Simulation summary

Crystal & Symmetry & Functional & Result \\
\hline
Zr$_4$SiC$_2$P & P$\bar{6}$m2, hexagonal & r2SCAN meta-GGA & phonon-limited resistivity at 300 K 47 μΩ cm \\
ClF & P21/c & HSE06+D3 & calculated band gap 4.4 eV \\